Simulation summary

The reaction Si-O + HBr → Si-Br + H-O of one molecule with one Si-O bond in amorphous La2Si2O7 (at one 1.66 Å bond picked for a low transition state, with the attacked Si bonded to 4 O, and the leaving O to 2 Si at an angle of 123° to the bond) was studied in PBE0-D3(BJ) on r²SCAN+rVV10 geometries (remark: barely checked against measurements; a learned potential made the glass; other bonds change too; probably about 0.2 eV too low, to judge by coupled cluster on molecules; the search is unsure in glasses with a metal; the highest of 2 saddles; the molecule is no longer intact at the start), where its activation energy E_a from the lowest-energy pre-reaction state at the bond equals 0.41 eV.
the surface step MoOCl4* + H* → MoOCl3* + HCl* on an Mo(321) slab carrying 10.8 preadsorbed H atoms per nm² (slab area 1.11 × 10⁻¹⁴ cm² per cell) was studied in harmonic transition-state theory on optB88-vdW//rev-vdW-DF2 (remark: the same calculation in rev-vdW-DF2 missed its lab check on clean surfaces' barriers; it may split as it lands; close to its periodic image, so may depend on the cell's size; the path's real top is probably higher; only an estimate, as no saddle converged; may be too fast, as any rise to the separated fragments isn't counted; further bonds break past the saddle), where its log10 of the forward rate constant in site⁻¹ s⁻¹ at 200 °C and unit coverages equals 4.2, its log10 of the forward rate constant in site⁻¹ s⁻¹ at 300 °C and unit coverages equals 6.0 and its log10 of the forward rate constant in site⁻¹ s⁻¹ at 400 °C and unit coverages equals 7.3.
Within RPBE on rescaled r²SCAN geometries, a free-standing (111) nanofilm (thickness 1.04 nm) of Al2Au (No. 225) (atomic layers: 9, termination: Al on Au (both faces), unrelaxed first interlayer spacing: 0.87 Å, temperature: 300 K, current direction: [10-1]) (remark: not checked against measurements) is found to have a G_ball/W (ΔE_F = -0.2 eV) of 9.72 G₀/nm, a G_ball/W (ΔE_F = -0.1 eV) of 8.93 G₀/nm, a G_ball/W (ΔE_F = +0.1 eV) of 9.33 G₀/nm and a G_ball/W (ΔE_F = +0.2 eV) of 7.84 G₀/nm.
gaseous SbMe2(NHtBu)⁻ (doublet, anion of: (tert-butylamido)dimethylantimony) was studied in ωB97X-D3(BJ) (remark: the ion is at best metastable), where its shortest central atom–ligand distance d(Sb–C) equals 2.168 Å, its longest Sb–C distance from the central atom to a ligand equals 2.283 Å, its distance between Sb and N equals 2.323 Å, its carbon–antimony–carbon angle equals 86 °, its smallest ∠(C–Sb–N) equals 85 ° and its maximum C-Sb-N angle equals 145 °.
gaseous WH2(PH2)Cp was studied in ωB97M-V//ωB97X-D3(BJ), where its multiplicity of the most stable spin state equals 1.
Within rev-vdW-DF2, the elementary reaction Al(CH3)2Cl(ads) + ZrI4(ads) → Al(CH3)2ClI(ads) + ZrI3(ads) on the Al-terminated (110) surface of ZrAl3 (D0_23) (remark: this method missed its lab check; only an estimate, as no saddle converged) is found to have an E_act vs. separately adsorbed reactants of 1.06 eV.
The reaction O-H* + O-Y(OH)2* → (O)2Y(OH)* + H2O (condensation; following O-H* + YCp3 → O-Y(C5H5)2* + CpH and then O-Y(C5H5)2* + H2O → O-Y(C5H5)(OH)* + CpH and then O-Y(C5H5)(OH)* + H2O → O-Y(OH)2* + CpH; the grafted Y is bonded to two O and one OH of the surface) on OH-functionalized amorphous SiO2 (4.1 groups/nm²) (simulation box cross-sectional area: 1.45 nm2) was studied in r²SCAN+rVV10 (remark: a surface group had already gained or lost an atom, unlike in the equation; one patch of a glass that a learned potential made; the starting fragment isn't quite the equation's; charges from the smooth valence density), where its net Bader charge of the reacting H at the TS equals 0.68 e and its net Bader charge of the reacting Y at the TS equals 2.31 e.
Within DD-r²SCAN, C on Si's site next to C on Si's site in beta-Si3N4 (P63/m) (net spin 1 μB at charge +1 and 0 μB at charge 0, in a metastable form at charge +1) (remark: the pair isn't bound at some charges) is found to have a configuration-coordinate difference ΔQ between the q = +1 and q = 0 equilibrium geometries of 1.17 amu^½ Å and a maximum atomic displacement between charge states +1 and 0 of 0.13 Å.
The reaction Si-H* + Al(OiPr)3 → Si-Al(OiPr)2* + iPrOH (ligand exchange on a hydrogen-ended surface) on Si(100)-(2×1):H (one H per dimer atom) (simulation box cross-sectional area: 1.18 nm2) was studied in HSE06-D3(BJ)//r²SCAN+rVV10 (remark: not checked against measurements), where its largest energy rise from any state to any later state along the reaction coordinate, including product desorption equals 1.21 eV.
Cu on Si's site at the threading edge (a-type) dislocation in SiC (P63mc) (4H polytype, Burgers vector 1/3⟨11-20⟩, line along [0001], glide plane (1-100), lowest core structure found, one defect per 10.1 Å of line) was studied in dielectric-dependent r²SCAN hybrid on r²SCAN geometries (remark: the same calculation in r2SCAN missed its lab check in Si; may not be converged with the cell's size; a better reconstructed core would probably bind less), where its binding energy to the dislocation in charge state -1 (positive = attractive) equals 3.04 eV.
Within LDA, a rutile TiO2 supercell (16 formula units) with 1 Dy and 1 Ta substituting for Ti atoms (most stable configuration found, fully relaxed cell, monoclinic Cm, parent rutile axes with a ≤ b, monodomain, constant strain, T = 0 K) (remark: the same calculation in r2SCAN+rVV10 missed its lab check; the rutile cell can't hold a distortion that may lower it; a very soft mode makes the permittivity uncertain along one axis; functionals disagree on how polar it is; the cell is polar, so this may be a frozen ferroelectric's response; undoped rutile TiO2 comes out much too soft) is found to have an average static dielectric constant of 700, a static relative permittivity along the a axis of 338, a static dielectric constant along b of 338 and a total (ionic + electronic) dielectric constant in the c direction of 1420.
Within ωB97M(2) with measured sublimation enthalpies and rev-vdW-DF2's formation energy of the solid, the reaction 13/2 [Al(N(CH3)2)3]2(g) + 12 Ti(CH3)Cl3(g) → Ti3Al(s) + 12 Al(N(CH3)2)2(CH3)(g) + 9 TiCl4(g) + 15 CH3NCH2(g) + 15/2 H2(g) (remark: the same calculation in ωB97M-V missed its lab check) is found to have a Δ_rH(298 K) of 31.21 eV.
Within LDA on r²SCAN+rVV10 geometries, the VN/Ga0.67Sc0.33N/VN stack in short circuit ((0001)-oriented wurtzite film, V-terminated (111) electrodes) (monodomain film with 8 cation planes, chemically ordered with the minority cation in zigzag chains, lattice mismatch taken up by straining the rocksalt VN) (remark: the same calculation in HSE06 missed its lab check; an interface reacted; rough, as the potential in the film isn't linear) is found to have an electron Schottky barrier height with polarization pointing away from the interface of 0.98 eV, an electron injection barrier at the electrode to which the polarization points of 1.01 eV, a hole Schottky barrier height with polarization pointing away from the interface of 2.05 eV and a depth of the valence-band maximum below the electrode Fermi level (P toward the interface) of 2.03 eV.
An As atom (bonded to 1 Ga at 2.48 Å, 1 As at 2.48 Å and 1 In at 2.63 Å; 1.4 Å from the defect's centre; 1.0 Å into the In0.5Ga0.5As from the interface) at an As dangling bond (backed by one As, one Ga and one In) with added F (charge -2; at the interface) in a stack of overlayer of Al2O3 on (001)-oriented In0.5Ga0.5As terminated by arsenic atoms was studied in HSE06 ΔSCF (remark: atoms' shifts narrowly missed their lab check; one small model of the interface; the alloy is an ordered stand-in; the passivant doesn't stay bonded at the defect; the defect has rebonded away from its first site), where its As 3d XPS peak shift towards higher binding energy from the mean peak position inside defect-free In0.5Ga0.5As equals -0.48 eV.
Within LAK on r²SCAN geometries, an O atom (bonded to 1 In, 2 Ga and 1 Zn; 2.84 Å from the defect) at an O vacancy holding two H (charge 0; as two H on metals; the missing O was bonded to 1 In and 2 Ga; nearest metals Ga at 2.1 Å, In at 2.1 Å, Ga at 2.4 Å, Ga at 3.2 Å and In at 3.7 Å) in amorphous In-Ga-Zn-O (In:Ga:Zn = 3:2:1) (remark: such values missed their lab check; a learned potential made the glass) is found to have a ¹⁷O C_Q of 1.92 MHz.
Within optB88-vdW//rev-vdW-DF2, the surface reaction NH3* + O* → NH2* + OH* on ScSi(010) (setting c < a < b) with a mixed Sc/Si surface termination (remark: the same calculation in rev-vdW-DF2 missed its lab check; a lower minimum lies just before the saddle) is found to have an E_act vs. separately adsorbed reactants of 0.39 eV.
Pb at the Al position (Pb(Al)) in B3 AlP (dopant-favourable growth limit, (Δμ_Pb, Δμ_Al) = (-0.04, -1.44) eV with respect to the elements) was studied in r²SCAN with HSE06 band edges (remark: not checked against measurements), where its E_form at the VBM (q = +1) equals -0.36 eV, its E_form at the VBM (q = -1) equals 3.93 eV and its defect formation enthalpy with the Fermi energy at midgap equals 0.78 eV.
One impact of a neutral 50 eV Ar atom on free monolayer of h-BN (incident at 75° from the normal, on a line that passes 1.75 Å from N at the top and 1.78 Å from B at the top, slab at 0 K) was studied in r²SCAN molecular dynamics (remark: not checked against measurements; one trajectory, not a mean), where its number of broken bonds remaining in the slab equals 0.00.
the NiSi2(111) surface reaction Si3H8* → SiH3SiHSiH3* + H* (Si-terminated slab, 15.6 at./nm² of preadsorbed Si) (slab area 1.15 × 10⁻¹⁴ cm² per cell) was studied in optB88-vdW//rev-vdW-DF2 (remark: the same calculation in rev-vdW-DF2 missed its lab check on clean surfaces' barriers; it binds differently on the clean surface), where its coverage-induced shift of the transition-state energy from its clean-surface value, both relative to the gas phase equals 0.28 eV.
Within HSE06 on r²SCAN+rVV10 geometries, B and La co-doped wurtzite AlN (8.33% and 8.33% of cation sites, respectively) (zero stress, one Al40B4La4N48 SQS supercell, best unconstrained minimum-energy path found for switching 48 f.u.) is found to have a calculated electronic band gap (at the transition state) of 3.54 eV.
Si–O scission in SiO2 by F⁻(aq) with NH4⁺(aq) (cluster model: Si(OSiH3)(OH)F-OSiH3) (3 extra explicit H2O, [preassociated etchant] = 1 M, associative alternative to the lowest-energy path found) was studied in r²SCAN-D4/SMD//B3LYP-D4 (remark: this method missed its lab check), where its activation free energy at 25 °C (largest rise from the reactants or any earlier minimum) equals 57.8 kJ/mol.
Within ωB97M-V/SMD//B3LYP-D4 with 12 explicit outer waters, aqueous [Y(C2H3O2)2(H2O)5]⁺ (tricapped trigonal prismatic, singlet, ligand bound by 4 carboxyl O; ligand, in any protonation state: acetate) is found to have a total IAO charge on the outer water molecules of 0.18 e.
the polar Pca2₁ phase of HfO2 with 12.5 cat.% La and compensating vacancies on 3.12% of O sites (in-plane lattice fixed to the polar phase's (001) plane at 0% biaxial strain, most stable orientation of this phase, one Hf28La4O62 special quasirandom structure) was studied in PBEsol (remark: not checked against measurements), where its pseudocubic short-axis length equals 5.091 Å, its median of the three pseudocubic lattice parameters equals 5.140 Å and its length of the longest pseudocubic cell edge equals 5.261 Å.
Within HSE06, an N-Si2Ga dangling bond near the polar Al0.25Ga0.75N/Si3N4 interfaces (1.1 Å into the amorphous Si3N4 from interface 1, the metal face, (0001), of Al0.25Ga0.75N against Si3N4, total charge +1, reaction: N-H + H on an anion → bare N + H2) (remark: one path at one site in one model; the H2 is bound to the site; not checked against measurements) is found to have an E(initial) − E(neutral DB) − E(H2, gas) − E(hole at Al0.25Ga0.75N VBM) of -3.67 eV.
Within r²SCAN+rVV10, the band of the scissor of CH2 bonded to Al and C (2 modes per cell) at the reacting site after the step O-H* + AlEt3 → O-AlEt2* + C2H6 on hydroxylated monoclinic HfO2(-111), with 2.3 terminal OH and 2.3 bridging OH per nm² (1.3 nm² cell) (remark: not checked against measurements; the product may have lower forms) is found to have an out-of-plane IR intensity per cell of 4.8 km/mol.
Within HSE06 on r²SCAN geometries, W-substituted rutile GeO2 (P42/mnm) ([W] = 1.5×10²¹ cm⁻³, 4.17% of Ge sites) (neutral dopant array, unrelaxed cell (undoped r2SCAN lattice), site symmetry mmm, SOC off) (remark: not checked against measurements; another form is close in energy, and other methods may prefer it) is found to have a projection of the CBM state onto W of 0.6 % and a spin splitting at the bottom of the conduction band (E_minority − E_majority) of 0.020 eV.
The vacancy-Be pair (Va(O)–Be(Ga)) in beta-Ga2O3 (mean bond lengths 2.00 Å to the 6 O neighbours of the Ga site and 1.87 Å to the 3 Ga neighbours of the O site, net magnetization 1 μB at charge 0 and 0 μB at charge -1, metastable configuration of charge 0) was studied in r2SCAN (remark: one charge is never the lowest (negative U); the host also self-traps holes; from an extrapolated curve; such barriers missed their lab check, and real ones can be far lower), where its classical barrier to hole trapping by the defect in charge state -1, from configuration-coordinate curves equals 0.06 eV.
gaseous Co(CO)2(NO)(NH3) (name: amminedicarbonyl(nitrosyl)cobalt) was studied in binary-encounter-Bethe (BEB) theory on G0W0 levels//ωB97X-D3(BJ) (remark: not checked against measurements; spin-contaminated), where its total electron impact ionisation cross-section at 50 eV equals 14.9 Å², its total electron impact ionisation cross-section at 70 eV equals 16.6 Å², its total electron impact ionisation cross-section at 100 eV equals 17.1 Å², its total electron impact ionisation cross-section at 200 eV equals 15.0 Å², its total electron impact ionisation cross-section at 500 eV equals 9.71 Å² and its total electron impact ionisation cross-section at 1000 eV equals 6.14 Å².
Within DD-PBE0 on HSE06 geometries, C on O's site next to Y on Al's site in alpha-Al2O3 (R-3c) (charge -1, spin 1/2, about C1 symmetry, nucleus: Al with 5 O at 1.85 to 2.04 Å and 1 C at 1.91 Å, 1.91 Å from the atom with the most spin) (remark: the isotropic part lacks core polarization) is found to have an a_iso(²⁷Al) of -38.9 MHz and a ²⁷Al anisotropic hyperfine constant b (A∥ = a + 2b) of 2.64 MHz.
An O atom (bonded to 1 In, 1 Ga and 1 Zn; 3.30 Å from the defect) at an O vacancy holding one H (charge -1; as H on metal; the missing O was bonded to 2 In and 2 Zn; nearest metals Zn at 1.8 Å, Zn at 1.9 Å, In at 2.4 Å, In at 3.1 Å and Zn at 3.5 Å) in amorphous In-Ga-Zn-O (In:Ga:Zn = 2:1:3) was studied in r2SCAN (remark: such values missed their lab check; a learned potential made the glass; the structure isn't a minimum in HSE06; it may ionize in a larger cell; metals trap two of the electrons, and in HSE06 such forms are almost never as stable as charge +1), where its ¹⁷O C_Q equals 3.01 MHz and its asymmetry parameter of the nuclear quadrupole interaction equals 0.55.
COOH adsorbed on Ru(0001) precovered with 1.3 hfac per nm² (1.59 nm² cell, hfac: hexafluoroacetylacetonate) was studied in RPBE//rev-vdW-DF2 (remark: the same calculation in rev-vdW-DF2 missed its lab check on clean surfaces), where its formation energy (gas-phase references: H2O, CH4, H2) equals 1.97 eV.
Within RPBE on r²SCAN geometries, vacancy-mediated migration of Cr in TaB2 (No. 191) (occupying the Ta lattice site, associated with a missing Ta atom) (remark: not checked against measurements) is found to have a vacancy–solute binding energy, positive for attraction of -0.02 eV.